| formula | system | functional | remark | in-plane surface stress τ in the direction of the 7.26 Å cell vector (positive in tension) [N/m] | transverse surface stress (90° to the 7.26 Å cell axis, tensile > 0) [N/m] | magnitude of the surface shear stress along the 7.26 Å cell edge [N/m] |
|---|---|---|---|---|---|---|
| a free-standing (111) film of 5 cation layers cut from monoclinic (P21/c) HfO2 | with 1 H2O taken up on each face per 49 Å² cell | r²SCAN+rVV10 | not checked against measurements | 4.46 | 1.50 | 0.84 |